First-principles data

HSE06 predicts that CsKHgGe [Pnma] has a theoretical bandgap energy of 0.41 eV.

HSE06 predicts that NbP2S8 [P-4n2] has a theoretical bandgap energy of 2.53 eV.

r2SCAN predicts that Sc4S3Cl2 [R-3m, #166] has a theoretical bandgap energy of 0.00 eV.

DD-r2SCANH with spin-orbit coupling gives SrCdSn2O6 [R3, #146] a theoretical bandgap energy of 4.45 eV.

HSE06 predicts that Tm5Lu3O12 [R-3, #148] (remark: 4f levels left out) has a theoretical bandgap energy of 5.52 eV.

Experiment gives VRu (CsCl type, Pm-3m) a band gap of 0 eV (a metal, no gap). r2SCAN gives VRu [Pmma, #51] a theoretical bandgap energy of 0.00 eV.

PBE0 predicts that SrClF5 [P-1, #2] has a theoretical bandgap energy of 6.74 eV.

r2SCAN predicts that Li2TiWN4 [Pc, #7] has a theoretical bandgap energy of 2.49 eV.

r2SCAN+rVV10 gives Na2CuSb [Cmcm, #63] a theoretical bandgap energy of 0.64 eV.

HSE06 gives PbSn2GeTe4 [Cm] a theoretical bandgap energy of 0.23 eV.

r2SCAN+rVV10 predicts that La2BiTe3 [Pccm, #49] has a theoretical bandgap energy of 0.00 eV.

HSE06 predicts that BeScAlTiO6 [Pna2_1, #33] has a theoretical bandgap energy of 5.15 eV.